We ran PBEsol ΔSCF on r2SCAN+rVV10 geometries on a surface Ni atom (bonded to 6 Al and 3 Ni, and to S of the adsorbate; 0.1 Å below the adsorbate-free surface's top heavy atom; one of 2 alike) beside reacted COS (split into CO (on Ni) and S (on Al and Ni)) on clean (110) surface of NiAl (coverage 1.08 × 10¹⁴ cm⁻²) (remark: its lab check passed, but had no case like this; other products may be lower) and found that its Ni 2p3/2 BE (vs. EF, one-point calibration to experiment) is 852.59 eV and its ΔEB(Ni 2p3/2) relative to the substrate line is -0.28 eV.